Computed values

An O atom (bonded to 2 In and 1 Ga; 2.92 Å from the defect) at interstitial H (charge -1; as a hydroxyl; nearest metals In at 2.6 Å, Zn at 2.7 Å, In at 2.7 Å, Ga at 3.0 Å and Ga at 3.1 Å) in low-density non-crystalline InGaZnO4 (mass density 4.75 g/cm³) was studied in DFT (r2SCAN) (remark: such values missed their lab check; a learned potential made the glass; metals trap two of the electrons, and in HSE06 such forms are almost never as stable as charge +1), where its quadrupole coupling C_Q of ¹⁷O equals 5.09 MHz and its field-gradient asymmetry η equals 0.24.

Within r²SCAN+rVV10, isolated In atom on suspended pristine bilayer SiO2 (hexagonal) (at the relaxed adatom position) (remark: this method missed its lab check) is found to have a distance from the sheet's mid-plane of 4.70 Å.

CH3C(CH)C(CH2)CH3 adsorbed on Ru(0001) was studied in rev-vdW-DF2, where its net Bader charge on the adsorbate equals -0.65 e, its work function change on adsorption (one adsorbate per 1.02 nm²) equals -0.89 eV and its highest harmonic wavenumber of the adsorbate equals 3009 cm-1.

A surface Si atom (bonded to 4 O; 2.8 Å below the surface's top heavy atom; one of 4 alike) of α-cristobalite SiO2(101) with 4.9 OCH3 per nm² was studied in r²SCAN ΔSCF on r²SCAN+rVV10 geometries (remark: its lab check passed, but had no case like this), where its core-level Si 2p3/2 binding energy (from the vacuum level, calibrated to one measured line) equals 107.46 eV, its core-level Si 2p3/2 binding-energy shift (relative to the substrate's own line) equals -0.15 eV, its initial-state part of the Si 2p3/2 shift (relative to the substrate's own line) equals -0.15 eV and its final-state (screening) part of the Si 2p3/2 shift (relative to the substrate's own line) equals 0.00 eV.

Within rev-vdW-DF2, the elementary step Al(CH3)3* + CuCl* → Al(CH3)3Cl* + Cu* on Al-terminated θ-CuAl2(001) (remark: this method puts whole depositions too far uphill; the surface itself rearranges) is found to have a reaction energy (each species adsorbed separately) of 0.16 eV.

Within ωB97X-D3(BJ), gaseous BFCl2⁻ (doublet, anion of: dichlorofluoroborane) is found to have a B-F distance of 1.380 Å, a B-Cl distance (center to ligand) of 1.885 Å, a Cl-B-Cl angle of 111 degrees and a Cl-B-F angle of 111 degrees.

Within rev-vdW-DF2//r²SCAN+rVV10, the reaction O-Hf(NMe2)3* → O-HfH(NMe2)2* + MeN=CH2 (β-hydride elimination; following O-H* + Hf(NMe2)4 → O-Hf(NMe2)3* + HNMe2; the grafted Hf is bonded to two O of the surface) on hydroxylated m-HfO2(-111) (2.3 terminal OH nm⁻², 2.3 bridging OH nm⁻²) (1.31 nm² simulation cell) (remark: not checked against measurements) is found to have a reaction energy (to the separated products) of 2.36 eV, a reaction energy (to the separated products, at the best site found) of 2.13 eV, a reaction energy (to the adsorbed products, before desorption) of 1.67 eV and a desorption energy of the gaseous product of 0.69 eV.

Within transition-state theory on r²SCAN+rVV10, the reaction N-H* + WOCl4 → N-WOCl3* + HCl on amorphous Si3N4, surface groups: 4.3 NH2/nm² + 4.3 NH/nm² (surface cell area 1.16 nm², p = 10 Pa) (remark: this method missed its lab check on sticking probabilities; includes a surface proton's move; its edge-sharing tetrahedra may be unusually reactive; one patch of a glass that a learned potential made; the saddle may be that of another motion; the slab has a lower form) is found to have a log10 of the net rate per site in s⁻¹, ignoring competing reactions (150 °C) of -0.4, a log10 of the net rate per site in s⁻¹, ignoring competing reactions (250 °C) of 2.7, a log10 of the net rate per site in s⁻¹, ignoring competing reactions (350 °C) of 4.0 and a log10 of the net rate per site in s⁻¹, ignoring competing reactions (450 °C) of 4.0.

The etch step (*Si)SiBr3 + HBr(g) → *SiH + SiBr4(g) (HBr breaking the last Si-Si back bond; once the site has reacted with 2 HBr) on Si(100)(2×1) with two H atoms per dimer (one on each Si) (lateral cell size: 1.18 nm²) was studied in rev-vdW-DF2//r²SCAN+rVV10 (remark: r2SCAN+rVV10 missed its lab check on barriers; a lower path may exist; may include the relief of strain in an etched pit), where its reverse barrier (from the adsorbed products) equals 2.60 eV.

Interstitial Ir in alpha-Al2O3 (R-3c) (net spin 1 μB at charge 0 and 0 μB at charge -1, in a metastable form at charge 0) was studied in DFT (r2SCAN) (remark: one charge is never the lowest (negative U); this method missed its lab check), where its transition level above valence band (0/-1) equals 4.30 eV and its transition level below conduction band (0/-1) equals 2.85 eV.

the H-loss step CHNH* → HCN* + H* on the ScSi(010) slab (Sc/Si-terminated, bulk cell edges c < a < b) was studied in harmonic transition-state theory on rev-vdW-DF2 (remark: this method missed its lab check on barriers), where its log10 of the forward rate constant in s⁻¹ (200 °C) equals -0.8, its log10 of the forward rate constant in s⁻¹ (300 °C) equals 1.7, its log10 of the forward rate constant in s⁻¹ (400 °C) equals 3.4 and its log10 of the backward rate constant in s⁻¹ (300 °C, per site at unit coverages) equals 0.6.

Within r²SCAN+rVV10, Mo(CO)6-adsorbed hydroxylated anatase TiO2 (001) surface, 4.7 terminal OH groups/nm² (molecular adsorption, coverage 0.78 nm⁻²) (remark: not checked against measurements; the real surface's reconstruction is left out) is found to have an adsorption energy (negative if bound) of -0.58 eV.

The reaction [C2H5S]* + MoO2Cl2 → Cl* + [C2H5S]MoO2Cl* at a full inhibitor layer of ethanethiol (bound by EtSH → C2H5S* + ½ H2; 5.9 per nm²) on bare Mo(110) (1.54 nm² cell, gas at 10 Pa) was studied in transition-state theory on rev-vdW-DF2//r²SCAN+rVV10 (remark: not checked against measurements; from a constrained structure, not a true saddle; its electronic state is in doubt; the adsorbed precursor is ionized, so this holds only at about one per cell; the top may be a constrained point on the way into the layer; with estimated vibrations), where its log10 of the rate constant of the reaction from the adsorbed state in s⁻¹ (400 °C) equals 0.6.

Within RPBE//r²SCAN+rVV10, an inhibitor layer of butylsilane (bound by SiH3(nBu) → SiC4H11* + ½ H2) on bare W(110) slab (1.48 nm² periodic slab model) (remark: r2SCAN+rVV10 missed its lab check on layers' densities and losses; a denser layer of further products may form) is found to have a saturation coverage (until sites run out or further molecules gain over 2.0 eV less than the first) of 4.7 molecules per nm².

An inhibitor layer of butanethiol (bound by BuSH + OH* → C4H9S* + H2O) on hydroxylated hexagonal La2O3(0001), with 10.0 OH per nm² (1.20 nm² cell) was studied in r²SCAN+rVV10 (remark: this method missed its lab check on layers' densities and losses; the slab has a lower form), where its saturation coverage (until sites run out or further molecules gain over 1.0 eV less than the first) equals 5.8 molecules per nm².

Mn on Si's site in 4H-SiC (P63mc) (4H polytype, quasi-cubic (k) Si site, charge +1, 2 unpaired electrons, no free-carrier scattering, averaged over directions) was studied in PBEsol (partly with r²SCAN force constants) + T-matrix and Boltzmann transport (remark: the same calculation in r2SCAN missed its lab check on dopants that give free carriers; the defect's scattering is probably a little low; leaves out scattering by the defect's spin or reorientation; from a small supercell, whose images affect the defect strongly), where its threshold defect concentration (lowering the lattice thermal conductivity at 300 K by 10%) equals 6.7e+18 cm⁻³ and its threshold defect concentration (lowering the lattice thermal conductivity at 300 K by 50%) equals 1.2e+20 cm⁻³.